At the PBEsol level, Hf on W's site at the ⟨100⟩ edge dislocation in W (wolfram) [Im-3m] (Burgers vector b = ⟨100⟩, ξ = ⟨011⟩, glide on (011), linear defect density of 1 per 8.9 Å) (remark: the same calculation in r2SCAN missed its lab check) shows a binding energy to the dislocation (positive if they attract) of 1.14 eV.